Simulation summary

(111) face of silicon with F at a coverage of 7.8 nm⁻² substituting for H in an original termination of one H per outermost atom, recoil ejection of SiF from the surface, outward momentum normal to the surface imparted to the entire SiF moiety, attached via 3 Si–Si bonds with its Si lying 1.61 Å beneath the topmost atom, 1.15 nm² simulation cell, 0 K | r2SCAN molecular dynamics (remark: this method missed its lab check on differences between elements' cohesive energies; the threshold for a recoil of one of its atoms alone could be quite different) | energy threshold for recoil-induced ejection (E_thr): 7.30 eV | threshold recoil energy normalized to the frozen-atom removal energy: 1.20